Calculated properties

r²SCAN+rVV10 predicts that Ag₂CdGeTe₃S (221) (Cm) has a surface energy of 0.40 J/m². r²SCAN predicts that Ge₃P₄ (311) (P-43m) (remark: may be polar) has a surface energy of 0.73 J/m². r²SCAN predicts that the (201) surface of Ta2Cr2C3 (C2/m) has a surface energy of 2.01 J/m². r²SCAN gives Zr₄FeN₂ (010) (Cmcm) a surface energy of 2.18 J/m². r²SCAN gives the (001) face of PrGaO₃ (praseodymium gallate) (Pnma) a surface energy of 1.48 J/m². r²SCAN gives the (103) surface of SmZnAsO (P4/nmm) (remark: may be polar) a surface energy of 0.95 J/m². r²SCAN+rVV10 gives Ba₂SrO₃ (105) (Immm) a surface energy of 0.67 J/m². r²SCAN+rVV10 gives chalcopyrite ZnSiSb₂ (100) a surface energy of 0.76 J/m². r²SCAN predicts that the (10-1) surface of Nd2IrAg (P21/m) has a surface energy of 0.89 J/m². r²SCAN gives the (101) surface of MgZr3Zn4 (I4/mmm) a surface energy of 1.69 J/m². GGA-PBEsol gives the (01-11) surface of HfTaN (P3m1) a surface energy of 2.21 J/m². GGA-PBEsol gives θ-dinickel silicide (10-12) (P6₃/mmc) (spin polarisation off) a surface energy of 2.08 J/m². r²SCAN predicts that HfTi₂C₃ (103) (Immm) has a surface energy of 1.77 J/m². r²SCAN predicts that α-cadmium diphosphide (110) has a surface energy of 0.61 J/m². r²SCAN gives the (21-30) face of fluoborite (Mg₃(BO₃)F₃) a surface energy of 1.05 J/m². r²SCAN gives BaBiBS₄ (100) (C2/m) a surface energy of 0.14 J/m². r²SCAN+rVV10 predicts that Li₅PSe₄Cl₂ (111) (Cm) has a surface energy of 0.41 J/m². r²SCAN+rVV10 predicts that L11 silver antimony telluride (01-15) (remark: perhaps lowered by a distortion) has a surface energy of 0.41 J/m². r²SCAN gives YPt₂Zn₄ (110) (I4/mmm) a surface energy of 1.20 J/m². r²SCAN gives KAlTiO₄ (0001) (P31c) (remark: may be polar) a surface energy of 1.29 J/m². r²SCAN+rVV10 gives Mg₆GaGe₂ (11-22) (P-62m) a surface energy of 0.91 J/m². r²SCAN+rVV10 predicts that the (102) surface of stannite CuZn2GaSe4 (I-42m) has a surface energy of 0.59 J/m². r²SCAN predicts that D03 triiron silicide (111) has a surface energy of 2.38 J/m². r²SCAN+rVV10 predicts that the (20-21) surface of CaScSbTe (P63mc) (remark: may be polar) has a surface energy of 0.81 J/m².